| compound | symmetry | system | functional | change in net magnetic moment per vacancy [μ_B] |
|---|---|---|---|---|
| Ag2 Hg1 Se4 Si1 | Pmn2₁ | V_Ag⁰ defect | r2SCAN | 0.00 |
| Ir2 Mn1 Ta1 | I4/mmm | V_Ir⁰ defect | r2SCAN | 0.00 |